hydroxylated monoclinic HfO2(001), with 7.6 bridging OH per nm², after replacing 0.9 OH per nm² by Cl, surface unit cell of 1.05 nm²; r2SCAN+rVV10; N_broken (back bonds, per cell) 0.0
originally pristine wurtzite-type ZnO(10-10) surface carrying 11.9 H adatoms per nm², surface unit cell of 1.34 nm²; r2SCAN+rVV10; N_broken (back bonds, per cell) 0.0
restructured a-Al2O3 with OH groups after adsorption of 3.6 HCl molecules per nm², surface unit cell of 1.11 nm²; r2SCAN+rVV10 (remark: a rebuilt layer, which a real surface needn't reach; one patch of a glass that a learned potential made); N_broken (back bonds, per cell) 3
InGaZnO4 (amorphous, initially bare) after HCl adsorption to a surface coverage of 6.0 per square nanometer, surface unit cell of 1.16 nm²; r2SCAN+rVV10 (remark: a rebuilt layer, which a real surface needn't reach; one patch of a glass that a learned potential made); N_broken (back bonds, per cell) 7